Simulation summary

MgGeN₂ in P3m1, no. 156 was studied in DFT (PBEsol) (remark: without LO-TO splitting), where its highest zone-center phonon equals 817 cm-1.